{"compound": "clean wurtzite ZnO(10-10)", "system": "surface Zn atom (bonded to 2 O, and to 2 F of the adsorbate; level with the adsorbate-free surface's top heavy atom) beside the adsorbed product of the step WF5* → WF4* + F* (earlier: WF6 dissociates at its bond to F), surface concentration Γ = 0.75 nm⁻²", "method": "r2SCAN+rVV10", "remark": "the product may have lower forms", "minimum Zn–O bond length [Å]": 1.92, "maximum Zn–O bond length [Å]": 1.95, "shortest Zn(surface)–F(adsorbate) bond length [Å]": 1.90, "d_max(Zn–F) to the adsorbate [Å]": 2.10}